{"formula": "ordered NpAs0.5P0.5", "sg": "P4/mmm", "xc": "AM05", "remark": "doubtful: it includes the strain energy of another functional's geometry", "energy of mixing from NpAs and NpP in the Pm-3m structure [meV/atom]": 18.27}